| Compound | Symmetry | System | Functional | Volume [Å³ per atom] |
|---|---|---|---|---|
| AlInK2Sb2 | Cm | 1/1 SL | DFT (r2SCAN) | 35 |
| AsHf2PV4 | C2/m | 2/2 SL | PET-MAD-S 1.6 (machine-learned potential) | 15 |
| AlGaInN4Sc | Pm | 1/1 SL | DFT-PBEsol | 13 |
| CoFeNi2 | Pmm2 | - | DFT-PBEsol | 11 |
| PdRu | P-3m1 | 4/4 SL | PET-OMAD-S (machine-learned potential) | 14 |
| Al3Si3Ta4 | P2/c | 2/2 SL | PET-OMat-S (machine-learned potential) | 16 |
| C6Cr2HfTa2Zr | Pmm2 | 1/1 SL | SevenNet-0 (machine-learned potential) | 11 |
| MoWB | P4/mbm | 1 + 1 superlattice | hybrid DFT (HSE06) | 12 |